{"formula": "rhombohedral potassium beryllium phosphide (KBe₄P₃)", "sg": "R-3m, rhombohedral", "xc": "HSE", "calculated least direct gap [eV]": 2.32}
{"formula": "tetragonal intermetallic Ta₉Nb₂Tl (001)", "sg": "P4/nmm, tetragonal", "xc": "r²SCAN", "work function [eV]": 4.0}
{"formula": "cubic tantalum cobalt carbide (Ta₄Co₂C)", "sg": "Fd-3m, cubic", "case": "(100) surface", "xc": "r²SCAN", "surface energy [J/m2]": 3.4}
{"formula": "C32H34BO4N", "sg": "P1", "case": "(010) surface", "xc": "r2SCAN+D4", "surface energy [J/m2]": 0.1}